compound & symmetry & functional & result \\
\hline
Au1 Bi1 Pd1 & Cmcm & r2SCAN & interband ε2 (0.5 eV) 54; interband ε2 (0.75 eV) 48; interband ε2 (1 eV) 46; interband ε2 (1.25 eV) 45; interband ε2 (1.5 eV) 38; interband ε2 (2 eV) 30 \\
RbAuGa2Br8 & P-3 & r2SCAN+rVV10 & distance to the next valence band 0.00 eV \\